Within B3LYP, triclinic Ca$_7$CuZn$_{24}$O$_{32}$ (space group P1) (remark: the magnetic order is undecided) is found to have a net magnetic moment μ of 0.02 Bohr magnetons per atom. TbSb3Se6 (space group P21/m) was studied in r2SCAN+rVV10 (remark: 4f moments left out), where its net magnetic moment μ equals 0.00 Bohr magnetons per atom. Within r²SCAN, Y6Bi17RhO36 (space group P1) (remark: the magnetic order is undecided) is found to have a net magnetic moment μ of 0.03 Bohr magnetons per atom. Within PBE0, NdZr15O32 (space group P1) (remark: 4f moments left out; the magnetic order is undecided) is found to have a net magnetic moment μ of 0.02 Bohr magnetons per atom. Y3ZrO6 (space group P21/m) was studied in r²SCAN, where its net magnetic moment μ equals 0.00 Bohr magnetons per atom. Within r2SCAN+U, rhombohedral MgMnO$_3$ (space group R-3) is found to have a net magnetic moment μ of 0.60 Bohr magnetons per atom. Within r2SCAN+rVV10, cubic ZrOS is found to have a net magnetic moment μ of 0.00 Bohr magnetons per atom. Within GGA-PBEsol, hexagonal Sc$_3$Al (space group P6$_3$/mmc) (remark: the magnetic order is undecided) is found to have a net magnetic moment μ of 0.07 Bohr magnetons per atom.